{"formula": "AgRh2B", "sg": "R3m", "xc": "r2SCAN", "density of electronic states at εF [per eV per atom]": 0.49}